Computed values

## P42/mnm GeO2(100) on I4/mmm Ba3In2O6(001)
r²SCAN+rVV10 with HSE06 band edges results
valence band step from the substrate to the film: -3.61 eV
conduction band step from the substrate to the film: -1.97 eV

## Fm-3m Mg2Sn(110) on Aea2 Si2CN4(100), fit 2
r²SCAN+rVV10 with HSE06 band edges results
valence band step from the substrate to the film: 2.99 eV
conduction band step from the substrate to the film: -2.73 eV

## F-43m cadmium selenide (110)/I4/mmm Ba2ZrO4(001) junction
r²SCAN+rVV10 with HSE06 band edges results
valence band step from the substrate to the film: 0.648 eV
conduction band step from the substrate to the film: -2.57 eV

## P63/mmc InGaO3(0001)/P-6m2 gallium selenide (0001) junction
r²SCAN+rVV10 with HSE06 band edges results
valence band step from the substrate to the film: -3.54 eV
conduction band step from the substrate to the film: -2.03 eV

## P63/mmc lanthanum fluoride selenide (0001)/P63/mmc molybdenum ditelluride (0001) junction
r²SCAN+rVV10 with HSE06 band edges results
valence band step from the substrate to the film: 0.522 eV
conduction band step from the substrate to the film: 1.76 eV

## P4/nmm SrTiN2(001)/P-4m2 AlGaAs2(001) [zincblende (100)] junction
r²SCAN+rVV10 with HSE06 band edges results
valence band step from the substrate to the film: -1.01 eV
conduction band step from the substrate to the film: -0.846 eV

## R-3m bismuth telluride (0001)/C2/c yttrium niobate (010) junction
r²SCAN+rVV10 with HSE06 band edges results
valence band step from the substrate to the film: 2.95 eV
conduction band step from the substrate to the film: -1.97 eV

## F-43m indium phosphide (100)/Pnnm iron diarsenide (101) junction
r²SCAN+rVV10 with HSE06 band edges results
valence band step from the substrate to the film: -0.444 eV
conduction band step from the substrate to the film: -0.386 eV

## Fm-3m strontium fluoride (111)/R-3m sodium yttrium sulfide (0001) junction
r²SCAN+rVV10 with HSE06 band edges results
valence band step from the substrate to the film: -4.89 eV
conduction band step from the substrate to the film: 1.00 eV

## F-43m YNiSb(110) on F-43m AgI(110)
r²SCAN+rVV10 with HSE06 band edges results
valence band step from the substrate to the film: 1.40 eV
conduction band step from the substrate to the film: -0.474 eV

## R-3m CaGa2As2(11-20)/F-43m indium phosphide (110) junction
r²SCAN+rVV10 with HSE06 band edges results
valence band step from the substrate to the film: 1.53 eV
conduction band step from the substrate to the film: 0.546 eV

## Pmc21 ScAlN2(010) [wurtzite (10-10)]/Pna21 magnesium silicon nitride (100) junction
r²SCAN+rVV10 with HSE06 band edges results
valence band step from the substrate to the film: -0.0335 eV
conduction band step from the substrate to the film: -1.41 eV

## Pmn21 Cu2CdSiS4(110)/P42/mnm tin dioxide (100) junction
r²SCAN+rVV10 with HSE06 band edges results
valence band step from the substrate to the film: 2.63 eV
conduction band step from the substrate to the film: 2.13 eV

## R-3m Bi2Te2Se(0001) on R-3m Ge4As2Te7(0001)
r²SCAN+rVV10 with HSE06 band edges results
valence band step from the substrate to the film: -0.823 eV

## Fm-3m magnesium oxide (100)/F-43m indium phosphide (100) junction
r²SCAN+rVV10 with HSE06 band edges results
valence band step from the substrate to the film: -2.34 eV
conduction band step from the substrate to the film: 2.97 eV

## P63mc zinc oxide (10-10)/Pnma barium carbonate (001) junction, coincidence cell 4
r²SCAN+rVV10 with HSE06 band edges results
valence band step from the substrate to the film: 0.571 eV
conduction band step from the substrate to the film: -3.17 eV